Simulation summary

HSE06 on r²SCAN geometries predicts that BAs (F-43m) at a substitutional Te doping level of 5.7×10²⁰ cm⁻³ (As-site dopant fraction x = 1.56%) (periodic array of neutral dopants, at the undoped r2SCAN lattice, no spin-orbit coupling) (remark: not checked against measurements) has a shift with doping of the lowest-lying state of the split conduction band minimum (CBM) of -0.080 eV, a fraction of conduction-band-edge spectral weight in the lowest of the split levels of 89 %, a change in energy on doping of the second-lowest level arising from the conduction band edge splitting of -0.004 eV and a Bloch spectral weight of the next-to-lowest level of the split CB edge of 10 %.
ωB97M-V/C-PCM//B3LYP-D4 gives Si-Si oxidation in the Si(SiH3)F2-SiH3 silicon cluster model by H2O2(aq) (2 further explicit waters, etchant at 1 mol/L, multistep oxidation) (remark: this method missed its lab check) a G_rel of the reactant complex (RC) at 25 °C, with the infinitely separated reactants set to zero of 19.6 kJ/mol, a Gibbs free energy change for forming the intermediate adduct from the separated reactants at 25 °C of 54.8 kJ/mol, a Gibbs free energy of TS2 (Si–O bond formation, Si–Si and O–O bond cleavage, 2 H transfers) relative to the separated reactants at 25 °C of 81.5 kJ/mol and a ΔG of the product complex vs. separated reactants (25 °C) of -533.3 kJ/mol.
RPBE on r²SCAN+rVV10 geometries predicts that a shorted capacitor of wurtzite AlN (0001) between Pt(111) electrodes (8 cation planes thick, fcc Pt strained to fit the film, abrupt single-domain model, with 1/3 N added for each outermost cation at its top interface, polarized toward the top interface) (remark: not checked against measurements; an electrode reconstructed; an electrode reconstructed in the reference capacitor) has a ΔΦBn (top interface, vs. stoichiometric interface) of -0.40 eV.
RPBE on r²SCAN geometries gives Ag on Al's site in ScAl [Pm-3m] (rich limits set by the pure elements or spontaneous vacancies, ignoring other compounds) (remark: not checked against measurements) a solution energy of Ag under Sc-rich conditions, relative to bulk Ag of -0.55 eV and a solution energy of Ag under Al-rich conditions, relative to bulk Ag of 0.32 eV.